DFT results

FeRu8Sc6Sn3 (Cm), dopants on nearby sites by r2SCAN+rVV10 -> mean density of states in a window of roughly ±0.4 eV centred on EF 0.584 states/eV per atom, degree of spin polarisation around EF -7.32 %, total spin magnetic moment of the cell 4.881 μB, highest spin moment of any atom 2.858 μB
C3NTi3V (R3m), neutral C vacancy (Vac_C) (site 1 of 3), 32-atom supercell by HISS -> mean density of states in a window of roughly ±0.4 eV centred on EF 0.248 states/eV per atom
Mo3S6Se2Sn (P3m1), Al on the Sn site (AlSn), 1 of 4 replaced by r2SCAN -> mean density of states in a window of roughly ±0.4 eV centred on EF 0.098 states/eV per atom
D0a NbPt3 by N12 -> mean density of states in a window of roughly ±0.4 eV centred on EF 0.604 states/eV per atom
Ag3La4Pd (P4/mmm), Li on the Ag site (LiAg) (14-fold site), 1 of 12 replaced by HSE06 -> mean density of states in a window of roughly ±0.4 eV centred on EF 0.744 states/eV per atom
PtSeTe (C2/m), S on the Se site (SSe) (site 2 of 2), 1 of 12 replaced by HSE06+D3(BJ) -> mean density of states in a window of roughly ±0.4 eV centred on EF 0.241 states/eV per atom
CoPd2Sc4Zn (R-3m), neutral Sc vacancy (VSc) (next to 1 Co, 4 Pd, 6 Sc and 3 Zn), 32-atom supercell by r2SCAN -> mean density of states in a window of roughly ±0.4 eV centred on EF 0.566 states/eV per atom
CN2Nb2Zr (P-3m1), Ta on the Zr site (TaZr), 1 of 4 replaced by HSE03+SOC -> mean density of states in a window of roughly ±0.4 eV centred on EF 0.341 states/eV per atom